Calculations on Cu5Ir (R32, No. 155) ((10-10) in-plane biaxial strain of -1.5%) with PBEsol yield a volume of 11.8 Å³/atom.
With vdW-DF2, we obtain for NiCl3 (nickel(III) chloride) (R-3c, No. 167) a density of states within about 0.2 eV of the Fermi level of 0.627 states/eV per atom, a spin polarisation near the Fermi level of 37.95 % and a largest spin moment on one atom of 0.726 μB.
Calculations on AlIr (P2_13, No. 198) with PBEsol yield a volume of 13.9 Å³/atom.
Calculations on LaZn2Si2 (P4/mmm, No. 123) with PET-OMAD-S (machine-learned potential) yield a shear modulus (Hill average) of 38.02 GPa, a Young's modulus (Hill average) of 98.93 GPa, an elastic constant C11 of 131.2 GPa, an elastic constant C12 of 63.63 GPa, an elastic constant C13 of 52.47 GPa and an elastic constant C33 of 146.8 GPa.